First-principles data

Crystal & Space group & Method & Hole mass (harmonic mean over directions) [m_e] \\
\hline
ordered MgS$_{0.5}$Se$_{0.5}$ & P3m1 & r2SCAN meta-GGA & 0.838 \\